gaseous HfCl4(OH2) (name: aquatetrachlorohafnium) was studied in ωB97X-D3(BJ), where its widest Cl–Hf–O angle equals 172 degrees.